At the PBEsol ΔSCF on r2SCAN+rVV10 geometries level, a surface Pd atom (bonded to 9 Pd, and to Si of the adsorbate; 0.1 Å above the adsorbate-free surface's top heavy atom; Pd-Pd 2.70 to 2.85 Å, Pd-adsorbate Si 2.25 Å) beside reacted SiH2Cl2 (split into Cl2Si (on Pd) and 2 × H (on Pd)) on bare (111)-oriented palladium surface (adsorbate coverage of 0.95 per nm²) (remark: its lab check passed, but had no case like this; other products may be lower) shows a Pd 3d5/2 binding energy (referenced to the Fermi level, calibrated to one measured line) of 335.74 eV and a Pd 3d5/2 chemical shift referenced to the substrate's own Pd 3d5/2 line of 0.66 eV.